Simulation summary

* CuZnO2 [No. 156]: rVV10 magnetic moment 0.0 μB per atom
* HfVS4, 2D slab, +1.6% uniaxial strain in its plane, at right angles to a shortest lattice vector: DFT-LDA work function 6.0 eV
* Cu2Se [No. 224]: PBEsol+D3 electron effective mass 0.24 electron masses
* ordered MoS0.5Se1.5 [No. 164], -1.5% biaxial strain in the (0001) plane: r²SCAN+D3(BJ) electron effective mass 0.58 electron masses
* Cd3SnS4 [No. 166], on the lattice of Cd3GeS4: GGA-PBEsol density of states within about 0.2 eV of the Fermi level 0.156 states/eV per atom
* Mo3Ni [Pm-3m]: GGA-PBEsol bulk modulus 264 GPa
* Nb3W3PtAl [R3]: SevenNet-l3i5 (machine-learned potential) formation energy -0.2 eV per atom
* ScP2S4I [No. 123]: PET-MAD-S 1.6 (machine-learned potential) volume 25 Å³ per atom